DFT (r2SCAN) run on orthorhombic Al₃CuNi₂ (Cmmm) finished: average volume per atom = 12.1 Å3/atom
MACE-MPA-0 (machine-learned potential) run on tetragonal Sc₂Sr₃O₅Se (P4/mmm) finished: incompressibility = 90 GPa
HSE03 run on orthorhombic VNbO₅ (Ama2) finished: VRH shear modulus G = 10.38 GPa, isotropic Young's modulus in the Voigt–Reuss–Hill (VRH) scheme = 29.48 GPa, Γ-point frequency of the computational cell's topmost phonon branch = 1077 cm-1, alloy formation enthalpy from the Cc parent compounds V₂O₅ and Nb₂O₅ = -30.82 meV atom⁻¹, polycrystalline Poisson's ratio ν (Hill average) = 0.421, polycrystalline longitudinal elastic wave velocity v_l = 5.354 km s⁻¹
B3PW91 run on monoclinic lutetium(III) telluride (P2₁/m) finished: computed energy band gap = 1.85 eV